Crystal & System & Theory & Remark & log10 of the equilibrium fractional coverage by the intact molecule at 250 °C, ignoring reactions \\
\hline
amorphous SiO$_2$ surface bearing 4.1 OH groups per nm² & isopropoxodimethylaluminium adsorbed on a full inhibitor layer of bis(dimethylamino)dimethylsilane (bound by SiMe2(NMe2)2 + H* → SiC4H12N* + C2H7N; 2.1 per nm²), less one molecule per cell,, 10 Pa gas pressure, 1.45 nm² cell & transition-state theory on ωB97M-V//r2SCAN+rVV10 & not checked against measurements; one patch of a glass that a learned potential made; the reference layer relaxed to a lower form; the slab has a lower form; with estimated vibrations & -0.4 \\